| Compound | System | Method | Theoretical density [g/cc] | Effective polar-mode frequency perpendicular to the c-axis [cm^-1] | Effective polar-mode frequency along the c-axis [cm^-1] |
|---|---|---|---|---|---|
| wurtzite-structure GaN with 16.7% of its cation sites occupied by Sc | (0001) film, -2% biaxial strain, one Ga40Sc8N48 SQS | r2SCAN+rVV10 | 5.761 | 570 | 533 |